Computed values

Calculations on TiSnSi2O8 (space group C2, #5) with LDA yield an energy of formation of -2.75 eV/atom.
With PBEsol, we obtain for Cr3TaCN3 (space group P3m1, #156) an energy of formation of -0.58 eV/atom.
With PBE, we obtain for ZrNiSi2 (space group Pmm2, #25) (remark: doubtful: it includes the strain energy of another functional's geometry) an energy of formation of -0.47 eV/atom.
With PET-OMat-S (machine-learned potential), we obtain for Ag6GeMoS8 (space group Pm) an energy of formation of -0.26 eV/atom.
Calculations on SrIn2Si2 (space group P4mm, #99) with PET-OMat-S (machine-learned potential) yield an energy of formation of 0.01 eV/atom.
Calculations on ZrVF6 (space group Fm-3m, #225) with PBE yield an energy of formation of -3.31 eV/atom.
Calculations on HfTaV2Si4 (space group Pmmm, #47) with RPBE (remark: doubtful: it includes the strain energy of another functional's geometry) yield an energy of formation of -0.26 eV/atom.
Calculations on ZrWSe2Te2 (space group P3m1, #156) with r2SCAN+rVV10 (remark: doubtful: it includes the strain energy of another functional's geometry) yield an energy of formation of -0.65 eV/atom.
Calculations on ReSSe (space group P63mc) with PBE+D3(BJ) yield an energy of formation of -0.25 eV/atom.
Calculations on CrVO4-type FePO4 (ferromagnetic) with PBEsol yield an energy of formation of -1.86 eV/atom. Experimentally, FePO4 (heterosite, Pnma) has a formation enthalpy of -299.6 kcal/mol.
Calculations on CrMoO6 (space group P2_1/m, #11) with rVV10 yield an energy of formation of -1.89 eV/atom.
With PBE, we obtain for TaAs (space group P63/mmc) an energy of formation of -0.46 eV/atom.
With PET-MAD-S 1.6 (machine-learned potential), we obtain for antifluorite Mg2Pb an energy of formation of -0.17 eV/atom. In experiments on it, the formation enthalpy is -12.6 kcal/mol.
Calculations on Hg3ZnS2Se2 (space group Cm, #8) with r2SCAN (remark: doubtful) yield an energy of formation of -0.36 eV/atom.
With WC, we obtain for La2MoO6 (space group P-31m) (remark: doubtful: it includes the strain energy of another functional's geometry) an energy of formation of -2.65 eV/atom.
With LDA, we obtain for Mo4STe7 (space group P3m1, #156) (remark: doubtful: it includes the strain energy of another functional's geometry) an energy of formation of -0.31 eV/atom.
With RPBE, we obtain for ScBi2GaO6 (space group R3) (remark: doubtful: it includes the strain energy of another functional's geometry) an energy of formation of -1.75 eV/atom.
With PBEsol, we obtain for GeZn2O3 (space group P3m1, #156) an energy of formation of -1.18 eV/atom.
Calculations on Nb2O5 (space group P2_1/m, #11) with PBE (remark: doubtful: it includes the strain energy of another functional's geometry) yield an energy of formation of -2.58 eV/atom. In the lab, Nb2O5 (α, P2/m) shows a formation enthalpy of -1899.5 kJ/mol (298 K).
With MACE-MPA-0+D3(BJ) (machine-learned potential), we obtain for La4N2Te3 (space group Pnnm, #58) an energy of formation of -1.62 eV/atom.
Calculations on LiF2 (space group Cmce, #64) with rVV10 yield an energy of formation of -2.01 eV/atom.
Calculations on KFe2F6 (space group C2/c, #15) with PBE+U yield an energy of formation of -2.76 eV/atom.
With MACE-MPA-0 (machine-learned potential), we obtain for Hf3Mo3CN5 (space group P3m1, #156) an energy of formation of -0.93 eV/atom.
Calculations on Sr2SnPbO6 (space group Pmm2, #25) with PW91 yield an energy of formation of -1.91 eV/atom.